First-principles data

| formula | system | functional | principal ¹⁷O hyperfine value (smallest in size) [MHz] | principal ¹⁷O hyperfine value (middle in size) [MHz] | principal ¹⁷O hyperfine value (largest in size) [MHz] | core-polarization part of the isotropic ¹⁷O hyperfine coupling [MHz] |
|---|---|---|---|---|---|---|
| α-Al2O3 | (C_Al–C_Al) defect complex, charge +3, spin 1/2, about C1 symmetry, nucleus: O with 3 Al at 1.89 to 1.99 Å, with the most spin | HSE06 hybrid DFT | 67.6 | 68.0 | -296 | 102 |
| baddeleyite-type HfO2 | Ag_Hf, charge -2, spin 1/2, about C1 symmetry, nucleus: O with 3 Hf at 2.13 to 2.19 Å and 1 Ag at 2.23 Å, 2.23 Å from the atom with the most spin | HSE06 hybrid DFT | -29.4 | -29.5 | -87.2 | 15.8 |